Formula; Space group; System; Functional; Magnetic moment per atom [μB per atom]
PdNi6; #166; -; r²SCAN; 0.69
DyNi2Ge2; #139; (100)-oriented surface, 4.0 Å thick film; PBEsol; 0.95
ScFeAl2; P4/mmm; (110) surface, 4.1 Å film; HSE06; 0.66
Rh2CoSn; #139; (100)-oriented surface, 4.0 Å thick film; PBEsol+SOC; 0.73